DFT results

Ba2Hf3S8 (space group #12) (at 600 kelvin) was studied in r2SCAN+rVV10, where its phononic part of the thermal conductivity equals 1.5 W m-1 K-1, its κ_lat without phonon-isotope scattering equals 1.5 W m-1 K-1, its lattice thermal conductivity including grain-boundary scattering (100 nm grains) equals 1.1 W m-1 K-1, its lattice heat diffusivity equals 0.99 mm²/s, its heat capacity at constant volume (C_v) equals 1.51 MJ/(m³ K) and its heat-capacity-weighted anharmonic linewidth-to-frequency ratio in percent equals 4.8.

AsCoV (space group #62) was studied in PBEsol+U, where its largest ω_LO among the polar modes equals 326 cm-1.

Na14Mn2O9 (space group P-3) (at 300 K) was studied in r2SCAN+U, where its phononic part of the thermal conductivity equals 4.1 W m-1 K-1, its κ_lat without phonon-isotope scattering equals 4.1 W m-1 K-1, its lattice thermal conductivity including grain-boundary scattering (100 nm grains) equals 3.0 W m-1 K-1, its lattice heat diffusivity equals 1.6 mm²/s, its heat capacity at constant volume (C_v) equals 2.57 MJ/(m³ K) and its heat-capacity-weighted anharmonic linewidth-to-frequency ratio in percent equals 4.2.

Within DFT (r2SCAN), Cs2PdF6 (space group Fm-3m) is found to have a strongest IR peak position of 587 cm-1, an integrated molar absorption coefficient of the strongest IR band of 802 km/mol, a total IR intensity of 1040 km/mol and a largest ω_LO among the polar modes of 615 cm-1.

Within r2SCAN+rVV10 and r2SCAN, Ba3Sb3Y (space group #15) is found to have a Fröhlich polaron constant α of conduction electrons of 0.915, a polaron binding energy for electrons of 16 meV, an electron polaron mass of 0.52 mₑ, a Fröhlich α (holes) of 0.597, a binding energy of the hole polaron of 10 meV and a hole polaron effective mass of 0.22 mₑ.

Electrons in AgS3Ta (space group #63) was studied in HSE06 + spin-orbit coupling, where its Seebeck coefficient at 600 K and a carrier concentration of 1e+18 cm⁻³ equals -272 μV/K, its Seebeck coefficient at 600 K and a carrier concentration of 1e+19 cm⁻³ equals -294 μV/K, its Seebeck coefficient at 600 K and a carrier concentration of 1e+20 cm⁻³ equals -130 μV/K and its Seebeck coefficient at 600 K and a carrier concentration of 1e+21 cm⁻³ equals -53 μV/K.

Within r2SCAN + spin-orbit coupling, holes in O2Si (space group #9) is found to have a Seebeck coefficient at 300 K and a carrier concentration of 1e+18 cm⁻³ of 736 μV/K, a Seebeck coefficient at 300 K and a carrier concentration of 1e+19 cm⁻³ of 538 μV/K, a Seebeck coefficient at 300 K and a carrier concentration of 1e+20 cm⁻³ of 342 μV/K and a Seebeck coefficient at 300 K and a carrier concentration of 1e+21 cm⁻³ of 154 μV/K.

Sc3O2F5 (space group Pnma) was studied in DFT (r2SCAN), where its vibrational free energy at 50 K equals 62 meV per atom, its vibrational free energy at 100 K equals 61 meV per atom, its vibrational free energy at 200 K equals 54 meV per atom, its vibrational free energy at 298 K equals 38 meV per atom, its vibrational free energy at 600 K equals -46 meV per atom and its vibrational free energy at 1000 K equals -213 meV per atom.